Computed values

Task: estimate the r2SCAN result for the neutral nitrogen self-interstitial (N<sub>i</sub>) in tetragonal Ta<sub>4</sub>N<sub>5</sub> (I4/m) (cell size N<sub>atoms</sub> = 36).
Answer: largest shift of a host atom 0.715 Å

Q: What does LDA give for an ultrathin sheet of monoclinic ZrSe<sub>3</sub> (P2<sub>1</sub>/m) (2-layer-thick film)?
A: The electron affinity is 5.13 eV.